Calculated properties

germania (P42/mnm), interstitial W diffusion, rutile, 6+ charge state | r²SCAN (remark: r2SCAN's barrier changed by -0.87 eV from the smaller supercell to the larger, so it may not be converged in the cell's size; In r2SCAN a form with the displaced host atom further from the guest, or the host further rearranged, lies up to 0.9 eV below the lowest compact form) | Em along [0 0 1] 1.86 eV | upper-bound migration barrier for 3D percolation 1.97 eV
silica, interstitial S diffusion, α-quartz, 2- charge state | RPA+ on r²SCAN's orbitals (remark: this method missed its lab check) | Em along [0 0 1] 0.49 eV
aluminum oxide (R-3c), migration of the La_Al–V_Al pair, corundum, 3- charge state | HSE (remark: The lowest form has the vacancy as far from the guest as the definition allows, so they may repel, and be kept together only by the definition) | E_mig for 3D diffusion 2.67 eV | highest saddle-point energy for solute jumps 2.48 eV
hafnia (Pca21), interstitial Ni diffusion, polar orthorhombic, 2+ charge state, unpaired electrons: 2 | HSE | Em along [0 0 1] 2.41 eV
gallium antimonide (F-43m), interstitial Ar diffusion, zinc-blende, neutral charge state | r²SCAN | E_mig for 3D diffusion 1.27 eV
C (Fd-3m), Mn migration by the interstitial mechanism, diamond-cubic, charge 0, unpaired electrons: 1 | HSE (remark: If the spin changes on the way, to 3 unpaired electrons, the barrier in r2SCAN could be as low as 1.38 eV; If the spin changes on the way, to 3 unpaired electrons, the barrier in HSE06 could be as low as 0.82 eV) | E_mig for 3D diffusion 1.36 eV
Sc2O3 (Ia-3), Sb migration by the interstitial mechanism, bixbyite, charge +1 | HSE | E_mig for 3D diffusion 2.50 eV
silicon, interstitial Pt diffusion, diamond-cubic, neutral charge state | r²SCAN | barrier to long-range migration in 3D 0.27 eV
zirconium dioxide (P21/c), interstitial Ni diffusion, monoclinic, 2+ charge state | HSE (remark: At the highest saddle the closed shell isn't the lowest electronic state; If the spin changes on the way, to 2 unpaired electrons, the barrier in r2SCAN could be as low as 3.06 eV; If the spin changes on the way, to 2 unpaired electrons, the barrier in HSE06 could be as low as 2.79 eV) | migration barrier in the (1 0 0) plane 3.63 eV
yttria, Y diffusion via vacancies, bixbyite, 3- charge state | RPA+ on HSE06's orbitals (remark: not checked against measurements) | 2NN hop barrier (d = 3.53 Å) 2.98 eV
nickel monosilicide (Pnma), migration of the Zn_Ni–V_Ni pair, orthorhombic | r²SCAN | Em along [0 1 0] 2.40 eV | highest saddle-point energy for solute jumps 2.40 eV | upper bound to the energy barrier for 2D migration in the (1 0 0) plane 2.53 eV | upper-bound migration barrier for 3D percolation 2.69 eV
aluminum arsenide, interstitial Au diffusion, zinc-blende, 1+ charge state | r²SCAN | barrier to long-range migration in 3D 0.22 eV